First-principles data

We ran DD-r²SCANH with spin-orbit coupling on the lithium silver arsenide Li₅AgAs₂ (P4̄m2) and found that its excess of the least direct gap over the band gap by DD-r2SCANH is 0.00 eV.
When Tl₃AsO₄ (P6₃) is calculated with HSE06, the calculated least direct gap is 3.58 eV.
When the sodium beryllium selenide Na₂BeSe₂ (Ibam) is calculated with r²SCAN+rVV10, the volume is 20.7 Å³/atom.
We ran r²SCAN+D4 on TaTe4I (P-1) and found that its density is 6.80 g/cm³ and its energy above competing phases is -6 meV/atom.
When HgSi₂O₄ (Imma) is calculated with GGA-PBE, the density is 4.54 g/cm³, the energy above competing phases is 50 meV/atom and the cohesive energy is 5.45 eV/atom.
When ellisite (Tl₃AsS₃) is calculated with r²SCAN, the mean electron effective mass is 0.52 m_e.
When CaB₈O₆ (R3̄m) is calculated with r²SCAN, the volume is 10.0 Å³/atom.
When intermetallic K₃AuSn₄ (Pmmn) is calculated with HSE06, the calculated least direct gap is 0.75 eV.
We ran Boltzmann transport with scattering in proportion to the density of states (r²SCAN's bands fitted to HSE06's, with spin-orbit coupling) on In3AsTe3 (R3m) (temperature: 300, bands: hse06, doping: 19) and found that its Seebeck coefficient with 10¹⁹ electrons per cm³ at 300 K, with scattering in proportion to the density of states is -53 μV/K and its Seebeck coefficient with 10¹⁹ holes per cm³ at 300 K, with scattering in proportion to the density of states is 295 μV/K.
We ran HSE06 on the mercury tin selenide Hg₂SnSe₄ (I4̄2m) and found that its calculated least direct gap is 1.19 eV and its density is 6.54 g/cm³. Experiment gives Hg2SnSe4 (thiogallate (defect chalcopyrite), I-4) a density of 7.03 g/cm³.
When Cu₂SiTe₃ (Imm2) is calculated with r²SCAN, the volume is 26.0 Å³/atom.
We ran GGA-PBEsol on TaRu3B (Pm-3m) and found that its logarithmic mean energy of the phonons that couple is 20.9 meV and its product of λ and the phonons' mean square energy is 122 meV².